Task: estimate the EAM (force field) result for orthorhombic TiPdAg2 (space group Pmmn) (remark: without LO-TO splitting).
Answer: highest-frequency Γ mode without LO–TO splitting 226 cm⁻¹